DFT results

Formula  Space group  System  Theory  Remark  Maximum zone-center phonon frequency (no LO-TO splitting) [cm-1]
trigonal AuKSeO₆  P312, no. 149  pressurized to 12 GPa  DFT (PBE)  without LO-TO splitting  704
monoclinic scandium indium gallium nitride ScInGa₂N₄  Pm, no. 6  -  DFT (PBE)  without LO-TO splitting  628
cubic TaNaO₃  Pm3̄m, no. 221  +1.5% uniaxial strain parallel to [001]  SevenNet-0+D3(BJ) (machine-learned potential)  without LO-TO splitting  574
trigonal GaInPAs  P3m1, no. 156  -  PBE+D3(BJ)  without LO-TO splitting  346
tetragonal intermetallic Co₂Ni  I4/mcm, no. 140  -  EAM (force field)  without LO-TO splitting  417
niobium telluride NbTe₂  -  2D sheet  DFT (PBEsol)  without LO-TO splitting  255
ZnSiN2  R3m  -  SevenNet-0 (machine-learned potential)  without LO-TO splitting  946
Ru2CoPtSi8  R3m  -  PET-OMat-S (machine-learned potential)  without LO-TO splitting  361
orthorhombic intermetallic TaW  Cmmm, no. 65  -1.5% uniaxial strain parallel to [010]  MACE-MPA-0 (machine-learned potential)  without LO-TO splitting  182
AgSi3  P-6m2  -  DFT (PBE)  without LO-TO splitting  210
rhombohedral zirconium ruthenium nitride ZrRuN₂  R3̄m, no. 166  shear strain of +1.2% between the [0001] and [11̄00] directions  BLYP  without LO-TO splitting  552
rhombohedral lithium bismuth oxide LiBiO₃  R3̄, no. 148  fixed LiNbO₃ cell  DFT (PBEsol)  without LO-TO splitting  605
hexagonal indium scandium oxide InScO₃  P6₃/mmc, no. 194  -  MACE-MPA-0+D3(BJ) (machine-learned potential)  without LO-TO splitting  588
cubic cadmium yttrium niobium oxide Cd₂YNbO₆  Fm3̄m, no. 225  -  DFT (PBEsol)  without LO-TO splitting  886
rhombohedral lutetium platinum gallium antimonide Lu₂Pt₈GaSb  R3m, no. 160  -  SevenNet-0 (machine-learned potential)  without LO-TO splitting  250
orthorhombic ScSbSe₃  Pnma, no. 62  -  PET-OMat-S+D3(BJ) (machine-learned potential)  without LO-TO splitting  254